| Formula | Symmetry | Theory | Result |
|---|---|---|---|
| Y₃Sc₇Pt₄ | C2/m | DFT (r2SCAN) | states at Fermi level with spin-orbit coupling 1.10 per eV per atom; cohesive energy with spin-orbit coupling 5.18 eV/atom |
| HfNiRhAu | Pmmm | DFT (r2SCAN) | states at Fermi level with spin-orbit coupling 0.12 per eV per atom |
| BaPdCuSn₂ | I4̄m2 | DFT (r2SCAN) | states at Fermi level with spin-orbit coupling 0.52 per eV per atom |
| LaVSn | P4/nmm | DFT (r2SCAN) | states at Fermi level with spin-orbit coupling 0.25 per eV per atom |
| Mg14CrSb | P-6m2 | DFT (r2SCAN) | states at Fermi level with spin-orbit coupling 0.38 per eV per atom |
| Pd₄Au₄Zn | I4/mmm | DFT (r2SCAN) | states at Fermi level with spin-orbit coupling 0.35 per eV per atom |
| Ru2HfSi | Cmcm | DFT (r2SCAN) | states at Fermi level with spin-orbit coupling 0.57 per eV per atom; cohesive energy with spin-orbit coupling 6.48 eV/atom |
| Ag₆Au | R3̄m | DFT (r2SCAN) | states at Fermi level with spin-orbit coupling 0.26 per eV per atom |
| Mg₃Ag₂Au | P3̄m1 | DFT (r2SCAN) | states at Fermi level with spin-orbit coupling 0.26 per eV per atom |
| YCu3Au2 | P6/mmm | DFT (r2SCAN) | states at Fermi level with spin-orbit coupling 0.39 per eV per atom |
| Sc₅Sb₃ | P6₃/mcm | DFT (r2SCAN) | states at Fermi level with spin-orbit coupling 0.61 per eV per atom |
| BaHfBi2 | R-3m | r2SCAN+rVV10 | states at Fermi level with spin-orbit coupling 0.23 per eV per atom |